Simulation summary

ScZr3Co4 intermetallic (Pmmm)
functional: DFT (r2SCAN)
enthalpy of formation: -0.3 eV per atom